Hf₃Si₂ (P4/mbm, No. 127), niobium dopant on a hafnium site (6-fold site), 8.33% Nb-doped / r²SCAN / density of electronic states g(E) within roughly 0.4 eV on either side of the Fermi level: 0.585 states/eV per atom
ordered FrNa₀.₇₅Li₀.₂₅Te (I4̄2m, No. 121) / r²SCAN / volume: 41 Å³/atom
ZrNbIr10 (C2/m) / MACE-MPA-0 (machine-learned potential) / Hill shear modulus: 175.2 GPa / Young's modulus (Voigt–Reuss–Hill average): 446.7 GPa / maximum phonon frequency at Γ (simulation cell): 208.8 1/cm / enthalpy of mixing ΔH_mix from the Cmmm end members NbIr₅ and ZrIr₅: 6.639 meV atom⁻¹ / Poisson's ratio (Voigt–Reuss–Hill average): 0.275 / isotropic aggregate VP: 5.416 km/s
Sc2Pt3Sn (P-3m1), (10-10) surface, 4.0 Å film / r²SCAN / avg. NN distance rNN: 2.639 Å / film thickness measured between the outermost atomic centers: 2.803 Å / minimum distance between any two atoms: 2.510 Å